DFT results

When an As dangling bond (backed by two Ga and one Al) with Se in place of the As near the interface of Al2O3 on As-terminated GaAs(001) (1.0 Å from interface 2 on the GaAs side, bottom As-terminated GaAs(001) surface in contact with Al2O3) is calculated with DFT (r2SCAN) (remark: one site in one model; shallow levels aren't counted), the stable charge across the gap of GaAs is 0.00 e.